[PBEsol at r²SCAN's lattice] 3C-SiC [F-43m], P on Si's site, 3C polytype, charge +1, Td symmetry: ⟨d(P–C)⟩ over 4 C neighbors of the defect P = 1.820 Å